Ge3Si (P-6m2)
functional: WC
remark: doubtful: it includes the strain energy of another functional's geometry
energy of formation: 0.03 eV per atom

Zn2Hg4Se5Te (P3m1), +1% (10-10) biaxial strain
functional: DFT-PBEsol
lowest optical phonon at the zone centre (negative if imaginary): 17.24 cm⁻¹

ordered Sr0.75Ca0.25Cl2 (Pm-3m)
functional: mBEEF
volume: 28.5 Å³ per atom

Ti2WAl (P4/mmm)
functional: DFT (LDA)
remark: without LO-TO splitting
top optical phonon: 320 cm⁻¹

SiP (P-3m1), +2% biaxial strain in the (0001) plane
functional: rev-vdW-DF2
energy relative to the unstrained cell: 8.929 meV/atom
mean in-plane stress, positive in tension: 3.395 GPa

Hf2TiN3 (Immm)
functional: DFT-PBEsol
energy of formation: -1.87 eV per atom

SrMn2As2 (I4/mmm), at 0.5 GPa
functional: DFT (r2SCAN)
remark: without LO-TO splitting
top optical phonon: 246 cm⁻¹

RbTlO (R3m)
functional: hybrid DFT (HSE06)
bulk modulus: 25 GPa